Computed values

SOGGA gives the Br6 K3 La1 (11-20) surface in R-3, no. 148 (film 4.1 angstroms in thickness) a conduction band minimum below the vacuum level of 3.23 eV.